First-principles data

formula & system & theory & remark & result \\
\hline
otherwise clean Ge(001)-2×1 & reaction Ga(CH3)2* → GaCH3* + CH3* (decomposition of an adsorbed fragment; the group's CH3 moves to a surface Ge atom that is three or more bonds from its site, and its Ga atom bonds to a surface Ge atom that is two bonds from its site) at the two atoms of one dimer (Ge-Ga(CH3)2 and Ge-CH3), 2.56 nm² cell & r2SCAN+rVV10 & this method missed its lab check on barriers; may be too high, as neighbouring dimers tilt alike at a saddle & activation energy 0.47 eV; energy barrier of the reverse step 0.80 eV \\
F/NH-terminated β-Si3N4(0001) (6.0 F/nm², 6.0 NH/nm²) & etch step (*N)2(*NH)SiF + HF(g) + NH3(g) → (*N)(*NH)SiF2 + *NH + NH3(g) (HF breaking the Si-N back bond (to *N), with NH3 as the proton's relay), 1.50 nm² surface cell & HSE06-D3(BJ)//r2SCAN+rVV10 with a CCSD(T) cluster correction & r2SCAN+rVV10 missed its lab check on barriers & intrinsic activation barrier (referenced to the adsorbed reactants) 1.28 eV; TS energy relative to isolated reactants 0.29 eV \\
amorphous SiO2 with a surface OH density of 4.1 nm⁻² & reaction O-H* + O-Al(OiPr)2* → (O)2Al(OiPr)* + iPrOH (later ligand exchange; following O-H* + Al(OiPr)3 → O-Al(OiPr)2* + iPrOH; the grafted Al is bonded to one O and one OH of the surface), 1.45 nm² supercell & RPBE//r2SCAN+rVV10 & r2SCAN+rVV10 missed its lab check on barriers; one patch of a glass that a learned potential made & activation energy 0.09 eV; ΔE‡_rev (adsorbed products → TS) 0.28 eV; effective barrier with desorption included (largest climb from any state to a later one along the reaction path) 1.29 eV \\
Si0.5Ge0.5 (100) with each dimer carrying OH on its Si atom and H on its Ge atom, alternating from one side of the row to the other & reaction O-H* + SiH3(NiPr2) → O-SiH3* + HNiPr2 (first ligand exchange), 1.22 nm² surface cell & rev-vdW-DF2//r2SCAN+rVV10 & r2SCAN+rVV10 missed its lab check on barriers; one random arrangement of the alloy & transition-state energy relative to the adsorbed state 0.35 eV; ETS relative to separated reactants -0.33 eV; ΔE‡_rev (adsorbed products) 0.77 eV; overall reaction barrier, maximum energy rise from any state to a subsequent state, including product desorption 0.35 eV \\